1. KZrTe2 (space group #160): r²SCAN+rVV10 magnetization M 0.0 μB/atom
2. CrWCl6 (space group #162): r²SCAN+U magnetization M 0.0 μB/atom